1. bare W(110) versus amorphous Si3N4 with 4.3 NH2 and 4.3 NH per nm², initial uptake of bis(cyclopentadienyl)dimethylhafnium after the inhibitor bis(dimethylamino)dimethylsilane (100 Pa; a layer with a one-molecule gap in each cell wherever it stays), precursor at 10 Pa: transition-state theory on optB88-vdW//r2SCAN+rVV10 (no better than guessing on published processes) (remark: r2SCAN+rVV10 missed its lab check on sticking probabilities; first steps on ideal surfaces, not a film's selectivity; one patch of a glass that a learned potential made; the limits are for a further step that takes 1 s or no time; the slab has a lower form; this approach missed its lab check on selectivity; uptake on W(110) is rough) log10 uptake-rate ratio, W(110) over Si3N4, at 150 °C (lower bound) -1.1, log10 uptake-rate ratio, W(110) over Si3N4, at 250 °C (lower bound) -3.4, log10 uptake-rate ratio, W(110) over Si3N4, at 350 °C (lower bound) -5.0, upper limit of log10(R_W(110)/R_Si3N4) for uptake at 150 °C 7.0, upper limit of log10(R_W(110)/R_Si3N4) for uptake at 250 °C 7.0, upper limit of log10(R_W(110)/R_Si3N4) for uptake at 350 °C 6.9